Task: estimate the PET-OMat-S (machine-learned potential) result for AuPd2InSn2 (P-3m1, no. 164).
Answer: average volume per atom 20.5 Å³ per atom

Task: estimate the HSE result for Cd replacing Mg (6-fold site) in CaMg4Rh (Pmma, no. 51) (on 1 of 16 sublattice sites).
Answer: DOS within ~0.4 eV of E_F 0.436 states/eV per atom

Q: What does r²SCAN+D3(BJ)-ATM give for W replacing Si in Mn5Si3-type Ti5Si3 (on 1 of 12 sublattice sites)?
A: The substitutional energy is 3.53 eV.

Q: What does vdW-DF3-opt2 give for the (010) surface of In3Ga2As4Sb (Cm) (6.4 Å film)?
A: The IP is 5.08 eV.